| Formula | Symmetry | Theory | Result | observed |
|---|---|---|---|---|
| IrCoBaGe2 | I-4m2 | r²SCAN | net magnetic moment 0.00 μB/atom | - |
| IrNi3Y2 | R-3m | r²SCAN | elastic constant (C11) 220 GPa; elastic constant (C12) 121 GPa; elastic constant (C13) 107 GPa; elastic constant (C33) 233 GPa; elastic constant (C44) 54.1 GPa; elastic constant (C14) 11.3 GPa | - |
| Na3MnSiO7B | P21/m | r2SCAN+U | field gradient Vzz (B) 2.53 ×10²¹ V/m²; field gradient's asymmetry (B) 0.42; quadrupole coupling size (B) 2.48 MHz; highest NQR line (B) 1.28 MHz | - |
| ZrHfCTe | P-6m2 | r²SCAN | formation energy -1.00 eV/atom | - |
| VTe2 | P-6m2 | r2SCAN+rVV10 | states at the Fermi level 0.19 per eV per atom | - |
| NiHf3 | Pm-3n | r²SCAN | states at the Fermi level 1.25 per eV per atom | - |
| Sn3Mg5Sr | Cmcm | HSE06 | calculated band gap 0.00 eV | - |
| orthoferrite FeEuO3 | - | r2SCAN+U | electrons per atom (filled shells, O 2p) 5.0; band centre from the valence band top (filled shells, O 2p) -2.59 eV | - |
| GaZn2Ag | Imm2 | r²SCAN | plasma frequency 7.96 eV; rms Fermi velocity 11.5 ×10⁵ m/s; resistivity times mean free path 9.71 ×10⁻¹⁶ Ω m²; lowest plasma frequency 7.53 eV; highest plasma frequency 8.75 eV; resistivity times mean free path along best axis 8.18 ×10⁻¹⁶ Ω m² | - |
| NaMn(SCN)3·3H2O | P-3 | r2SCAN+rVV10 | net magnetic moment 0.00 μB/atom | - |
| AgPt8Fe2 | C2/m | r²SCAN | plasma frequency 3.56 eV; rms Fermi velocity 3.39 ×10⁵ m/s; resistivity times mean free path 15.8 ×10⁻¹⁶ Ω m²; lowest plasma frequency 3.35 eV; highest plasma frequency 3.69 eV; resistivity times mean free path along best axis 14.3 ×10⁻¹⁶ Ω m² | - |
| MnNiZnGa | F-43m | r2SCAN + spin-orbit coupling | orbital moments (spins along a, Mn) 0.008 μB; orbital moments (spins along a, Ni) 0.027 μB | - |
| Ru2MnTa | P4/mmm | r²SCAN | formation energy -0.38 eV/atom | - |
| Zr6PTe2 | P-62m | r²SCAN | electrons per atom (filled shells, Zr 4d) 3.3; band centre from the Fermi level (filled shells, Zr 4d) -2.03 eV; electrons per atom (filled shells, P 3p) 3.6; band centre from the Fermi level (filled shells, P 3p) -4.36 eV; electrons per atom (filled shells, Te 5s) 1.6; band centre from the Fermi level (filled shells, Te 5s) -13.24 eV | - |
| Zr6Rh7Al16 | Fm-3m | r²SCAN | plasma frequency 1.67 eV; rms Fermi velocity 1.88 ×10⁵ m/s; resistivity times mean free path 37.7 ×10⁻¹⁶ Ω m²; spin polarisation of current -38 % | - |
| Al5GaHf2 | Pbam | r²SCAN | volume 16.7 Å³/atom | - |
| Zn6Au6Sr | Immm | r²SCAN | states at Fermi level with spin-orbit coupling 0.27 per eV per atom | - |
| Lu2PbSe4 | Pnma | r2SCAN+rVV10 | electron mass (along a) 0.70 m_e; electron mass (along b) 0.71 m_e; electron mass (along c) 1.1 m_e | - |
| BeK2GeSe4 | I-4 | r2SCAN+rVV10 | energy above hull 26 meV/atom; cohesive energy 3.54 eV/atom; density 3.79 g/cm³ | - |
| monoclinic Pt3Si | - | r²SCAN | field gradient Vzz (Si) -1.70 ×10²¹ V/m²; field gradient's asymmetry (Si) 0.07 | - |
| SrZnSnSe4 | Ama2 | HSE06 | calculated least direct gap 2.70 eV; calculated band gap with spin-orbit coupling 2.58 eV; calculated least direct gap with spin-orbit coupling 2.58 eV | SrZnSnSe4 (orthorhombic): band gap = 2.14 eV |
| Ga4MnZnSe8 | P-4 | r2SCAN+rVV10 | distance to the next valence band of its spin 0.00 eV | - |
| Mo11W | Immm | r²SCAN | unscreened plasma energy of free electrons 7.81 eV; least unscreened plasma energy over polarisations 7.68 eV; lowest plasmon 11.11 eV; sunlight absorbed by an opaque piece 34 %; daylight through a 10 nm film 13 %; width of hyperbolic range 0.00 eV | - |
| double perovskite InLiK2F6 | - | HSE06 | calculated least direct gap 7.87 eV; calculated band gap with spin-orbit coupling 7.86 eV | - |